DFT results

Ge4Sn2S4TeSe in #8
functional: r²SCAN
remark: doubtful: it relaxed to a cell whose proportions differ from the given one's by over 8%
bulk elastic modulus: 27 GPa

Ba2NbO4 in I4/mmm
functional: HSE06
bulk elastic modulus: 111 GPa

Ti2SiN in #160
functional: SevenNet-l3i5 (machine-learned potential)
bulk elastic modulus: 181 GPa

zirconium titanium nitride (ZrTi3N2) in #74
functional: PBEsol
bulk elastic modulus: 206 GPa

iron gallium silicide (FeGaSi) in #216
functional: HSEsol
bulk elastic modulus: 171 GPa

FeMn3PtNi4 intermetallic in #44
functional: PBEsol
remark: not the ground state
bulk elastic modulus: 158 GPa

barium hafnium platinum oxide (Ba2HfPtO6) in #225
functional: PBEsol
bulk elastic modulus: 179 GPa

VRhCo4 in F-43m
functional: MACE-MPA-0 (machine-learned potential)
bulk elastic modulus: 226 GPa

Sb6WO12 in #148
functional: PBEsol
bulk elastic modulus: 33 GPa

ZnSiN2 (zinc silicon nitride) in #122
functional: SevenNet-l3i5 (machine-learned potential)
bulk elastic modulus: 210 GPa

radium yttrium molybdenum oxide (Ra2YMoO6) in #225
functional: GAM
bulk elastic modulus: 127 GPa

Al3BP2As2 in #25
functional: LDA
bulk elastic modulus: 94 GPa

Fe6GaGe in P4/mmm
functional: PBEsol
bulk elastic modulus: 207 GPa

magnesium cadmium zinc telluride (MgCdZn2Te4) in #156
functional: PBEsol
bulk elastic modulus: 43 GPa

CdZn3SeTeS2 in #38
functional: Stillinger-Weber (force field)
bulk elastic modulus: 76 GPa

Y3AgZn2 intermetallic in #164
functional: PBEsol
bulk elastic modulus: 70 GPa

Li2MgGeTe4 in #82
functional: r²SCAN
bulk elastic modulus: 27 GPa

InAl2PAs2 in #156
functional: r²SCAN
bulk elastic modulus: 74 GPa

rocksalt rubidium chloride
functional: LDA
bulk elastic modulus: 22 GPa
experiment: bulk modulus = 16.2 GPa (304 K)

ruthenium tungsten aluminum nitride (RuW2AlN4) in #156
functional: PET-OMat-S (machine-learned potential)
bulk elastic modulus: 230 GPa

TaCo2As2 in P-3m1
functional: PET-OMat-S (machine-learned potential)
bulk elastic modulus: 161 GPa

MoPd3 intermetallic in #59
functional: SevenNet-0 (machine-learned potential)
bulk elastic modulus: 189 GPa

AgMg2GaTe4 in I-42m
functional: PET-OMat-S (machine-learned potential)
bulk elastic modulus: 37 GPa

Zr4PdAg in I422
functional: PBEsol
bulk elastic modulus: 126 GPa

NaAsF6 (sodium hexafluoroarsenate(V)) in #148
functional: PBEsol
bulk elastic modulus: 7 GPa

SnPb2SiO8 in #10
functional: MACE-MPA-0 (machine-learned potential)
bulk elastic modulus: 165 GPa

MgScCu2 in Fm-3m
functional: SevenNet-l3i5 (machine-learned potential)
bulk elastic modulus: 97 GPa

Ca2AlNO2 in #36
functional: SevenNet-l3i5 (machine-learned potential)
bulk elastic modulus: 97 GPa

Sc3Cu2Zn intermetallic in #123
functional: MACE-MPA-0 (machine-learned potential)
bulk elastic modulus: 72 GPa

Hf2Ru6C in Fm-3m
functional: PBEsol
bulk elastic modulus: 276 GPa

barium silver antimonide (Ba2AgSb) in #160
functional: PET-MAD-S 1.6+D3(BJ) (machine-learned potential)
bulk elastic modulus: 26 GPa

Ta2CrMn in P4/mmm
functional: SevenNet-0 (machine-learned potential)
bulk elastic modulus: 241 GPa